Calculated properties

DFT-PBEsol run on scandium indium aluminum oxide (ScIn2AlO6) (space group R3, rhombohedral) finished: mean atomic volume = 11.3 Å³/atom